Calculated properties

compound	system	method	remark	force acting on the projectile [eV/Å]	projectile distance to the closest fluorine atom [Å]	projectile depth below the topmost host atom (negative if above) [Å]
initially bare monoclinic HfO2(-111), after adding 10.7 HF per nm²	one impact of a neutral 25 eV Ar atom, at normal incidence, lateral offsets 1.26 Å from H (0.3 Å down from the top) and 1.79 Å from F (0.2 Å down from the top), surface at 0 K, at F_max on the projectile	r²SCAN molecular dynamics	one trajectory, not a mean	19.2	1.69	0.88